Compound; System; Method; Ionization energy [eV]
WTe2; selenium-for-tellurium substitution in a sheet, substituted fraction x = 1/24; HSE06; 5.03